DFT results

We ran HSE03 on Cr4 Pd1 (Fmmm) and found that its volume is 12 Å³ per atom. We ran HSE06 hybrid DFT on Ca2 Cu1 Ga1 (Fm-3m) and found that its volume is 24 Å³ per atom. We ran r2SCAN meta-GGA on InB4NAs4 (R3m) (-2.4% biaxial strain in the (10-10) plane) and found that its lattice constant c is 41.15 Å, its density is 5.742 g/cm³, its mean distance to the nearest neighbour is 1.942 Å, its shortest distance from B to its first shell of neighbours is 1.527 Å, its longest distance from B to its first shell of neighbours is 2.083 Å and its strain normal to the (10-10) plane is 0.937 %. We ran r2SCAN meta-GGA on MgCd4Se2Te3 (R3m) (at 4 GPa) and found that its volume is 30 Å³ per atom.